{"compound": "a shorted capacitor of tetragonal (P4mm) KNbO3 (001) between LaO-ended LaNiO3(001) electrodes", "system": "17 cation planes thick, ending in NbO2, cubic perovskite LaNiO3 strained to fit the film, abrupt single-domain model, at the interface that the polarization points toward", "method": "r2SCAN+rVV10", "remark": "not checked against measurements", "areal density of Nb(film)–La(electrode) contacts [per nm²]": 25.4, "shortest Nb(film)–La(electrode) distance [angstrom]": 3.60, "average Nb(film)–La(electrode) contact distance [angstrom]": 3.60, "areal density of K(film)–La(electrode) contacts [per nm²]": 6.3, "shortest K(film)–La(electrode) distance [angstrom]": 4.25, "average K(film)–La(electrode) contact distance [angstrom]": 4.25}